First-principles data

Compound  Space group  System  Method  Result  measured
TaVCN  Pmn2_1  periodic 1/1 multilayer  revPBE  electronic density of states near the Fermi level (within about 0.4 eV) 0.607 states/eV per atom  -
AlAs  -  -  DFT-PBE  bulk elastic modulus 67 GPa  bulk modulus 77 GPa (zincblende)